Simulation summary

compound; symmetry; functional; result
rhombohedral Y2MnRh3; R-3m; DFT (PBE); "maximum atomic magnetic moment μ_max 3.08 Bohr magnetons; saturation magnetic polarisation J_s 0.33 T; magnitude of the spin polarisation P at the Fermi energy 7 %; energy of the lowest non-ferromagnetic order relative to the ferromagnetic state 16 meV per magnetic atom"
Mn2Co4SnGe; R-3m; r2SCAN meta-GGA; "maximum atomic magnetic moment μ_max 3.25 Bohr magnetons; saturation magnetic polarisation J_s 1.20 T; magnitude of the spin polarisation P at the Fermi energy 59 %; energy of the lowest non-ferromagnetic order relative to the ferromagnetic state 47 meV per magnetic atom"
tetragonal CeFe8Al4; I4/mmm; r2SCAN meta-GGA; "maximum atomic magnetic moment μ_max 2.77 Bohr magnetons; saturation magnetic polarisation J_s 1.16 T; magnitude of the spin polarisation P at the Fermi energy 15 %"
cubic Rb2RhCl6; Fm-3m; r2SCAN+rVV10; "maximum atomic magnetic moment μ_max 0.55 Bohr magnetons; saturation magnetic polarisation J_s 0.05 T; magnitude of the spin polarisation P at the Fermi energy 100 %; energy of the lowest non-ferromagnetic order relative to the ferromagnetic state 7 meV per magnetic atom"